orthorhombic Ca2BN2F (001) (space group Pnma), 9.9 Å thin film by WC => ionization potential 4.23 eV
monoclinic Fe2Pt2Pd5 (010) (space group C2/m), 3.8 Å thin film by PBEsol+DMFT => maximum long-time d-shell magnetic moment in the paramagnetic phase 3.030 μB, largest instantaneous d-shell magnetic moment 3.131 μB
tetragonal Y2Pd4Ga3Ge (space group P-4m2), neutral Pd vacancy (VPd) (site 2 of 3), 30 atoms/cell by DFT (r2SCAN) => average displacement of first-nearest-neighbor atoms away from the defect site -0.241 angstrom, maximum atomic displacement in the host lattice 0.261 angstrom
Li4Sr4BiSb3 (space group I4mm) by hybrid DFT (HSE06) => bulk modulus K 35 GPa
orthorhombic WRuCu2Al6 (space group Amm2), neutral antisite Ru on the Al sublattice (RuAl) (site 1 of 6), 30 atoms/cell by optB88-vdW => electronic DOS in a window of about ±0.4 eV centered on the Fermi energy 0.448 states/eV per atom
hexagonal Sr2Au2PAs (11-20) (space group P-6m2), 6.6 Å thin film by TASK => ionization potential 3.64 eV
cubic Ti4H3F5 (space group P-43m) by SevenNet-0 (machine-learned potential) (remark: doubtful: the cell and its end members may not have kept one structure) => energy of mixing ΔE_mix (reference states: TiH2 and TiF2, both in space group Fm-3m) 178.3 meV/atom
Ta3IrRh2 (space group P4/mmm), (101) surface, 8.3 Å film by DFT (r2SCAN) => surface energy per unit area 2.92 J m⁻²